* Cr-Al compound Cr4Al, slab cut parallel to the (110) plane, about 9 Å thick ({310} on the underlying cubic axes), with V for the outermost Cr: LDA WF 4.0 eV
* yttrium scandium aluminum nitride YSc4AlN6 (Pm, #6), neutral point defect V_Sc (site 2 of 4), 24-atom cell, from the pure elements: HSE06 (remark: doubtful: it includes the strain energy of another functional's geometry) energy of formation 11.0 eV
* Rh-Pd compound Rh3Pd (P4/mmm, #123), point defect Ru_Rh (next to 12 Rh), 1 in 24: PBEsol density of states N(E) averaged over approximately E_F ± 0.4 eV 1.395 states/eV per atom
* magnesium aluminum oxide MgAl2O4 (Cmcm, #63), point defect Mn_Mg, 1 in 6: PBEsol (remark: doubtful: two programs disagree under PBEsol) energy of substitution 3.3 eV